First-principles data

r2SCAN predicts that orthorhombic MgN2Si has a temperature derivative of the energy gap at room temperature of -0.59 meV/K, a zero-point renormalization of the band gap of -508 meV, a ΔEg at room temperature relative to the static-lattice gap of -589 meV, a band gap shift ΔEg at room temperature relative to 0 K of -81 meV and an orientationally averaged clamped-ion permittivity of 4.10.

r2SCAN gives ceria (CeO2) (Fm-3m) a constant-volume temperature coefficient of the bandgap at room temperature of -0.36 meV/K, an electron-phonon zero-point renormalization of the band gap (fixed lattice) of -354 meV and a fixed-lattice el-ph ΔEg(300 K) including ZPR of -400 meV.

r2SCAN predicts that CaSnO3 (Cmcm) has a lattice dilation term of the bandgap temperature coefficient at room temperature of -0.22 meV/K, a lattice expansion contribution to the zero-point renormalization of the band gap of -63 meV and a thermal expansion contribution to the band gap renormalization at room temperature (including zero-point expansion) of -101 meV.

r2SCAN gives K2NiF4-type Ba2O4Sn a lattice dilation term of the bandgap temperature coefficient at room temperature of -0.28 meV/K, a lattice expansion contribution to the zero-point renormalization of the band gap of -52 meV and a thermal expansion contribution to the band gap renormalization at room temperature (including zero-point expansion) of -110 meV.